First-principles data

tetragonal BiTeU (P4/nmm), +3% isotropic strain within the (001) plane / HSE06 / density of states within about 0.2 eV of the Fermi level: 0.274 states/eV per atom / spin polarisation near the Fermi level: 32.99 % / largest spin moment on one atom: 2.713 μB
CrB-type BMn, +1% isotropic strain within the (001) plane / r2SCAN / density of states within about 0.2 eV of the Fermi level: 0.352 states/eV per atom / mean Fermi velocity: 3.409 10⁵ m/s / spin polarisation near the Fermi level: 11.03 % / largest spin moment on one atom: 2.351 μB